Calculations on an In atom (neighbours O at 2.07, 2.09, 2.15, 2.26 and 2.27 Å; nearest metal Zn at 3.09 Å; 5.61 Å from the defect) at an O vacancy (charge +1; the missing O was bonded to 2 In and 1 Ga; nearest metals In at 2.0 Å, In at 2.1 Å, Ga at 2.3 Å, Ga at 3.5 Å and In at 3.8 Å) in amorphous InGaZnO4 (cooled at 270 K/ps) with LAK on r²SCAN geometries (remark: not checked against measurements; a learned potential made the glass; the isotropic part lacks core polarization; this form is never the stable one in HSE06) yield a Fermi contact term for ¹¹⁵In of 46.4 MHz, a smallest-magnitude eigenvalue of the In-115 hyperfine matrix of 44.2 MHz, a ¹¹⁵In hyperfine coupling tensor principal component (intermediate in magnitude) of 44.7 MHz and a principal hyperfine parameter A<sub>ii</sub> of ¹¹⁵In (largest in magnitude) of 50.1 MHz.